Calculated properties

When NaCa3N in P3m1, No. 156 is calculated with r2SCAN, the r2SCAN square-wire resistivity ρ (w = 8 nm, T = 300 K) is 16.1 μΩ-cm.